With RPBE, we obtain for a single Cu adatom at an A step (with a square microfacet), with Ge in every second site of its edge, of Cu(111) (remark: the same calculation in r2SCAN+rVV10 missed its lab check on barriers; the added element's arrangement is assumed) a terrace hopping barrier, upper terrace of 0.077 eV, a step-edge diffusion barrier (hopping along the step's foot) of 0.289 eV, a descent saddle-point energy for the hop mechanism, relative to the upper-edge adsorption site of 0.276 eV, an ES barrier for descent by hopping, E_saddle(step) − E_saddle(terrace) of 0.352 eV, a push-out barrier for step descent, from the upper edge of 0.139 eV and a saddle-point energy for step descent by exchange relative to the terrace-diffusion saddle point of 0.215 eV.
With r2SCAN+rVV10, we obtain for a single Ru adatom at an Sn-decorated B step of Ru(0001) (triangular microfacet, Sn in every third edge site) (remark: this method missed its lab check on barriers; the program warned about an electronic state; functionals disagree on its spin; the slab's magnetism may be an artefact; the added element's arrangement is assumed) a terrace hopping barrier, upper terrace of 0.646 eV, a step-edge diffusion barrier (hopping along the step's foot) of 1.112 eV, a descent saddle-point energy for the hop mechanism, relative to the upper-edge adsorption site of 0.759 eV, an ES barrier for descent by hopping, E_saddle(step) − E_saddle(terrace) of 0.489 eV, a push-out barrier for step descent, from the upper edge of 0.372 eV and a saddle-point energy for step descent by exchange relative to the terrace-diffusion saddle point of 0.102 eV.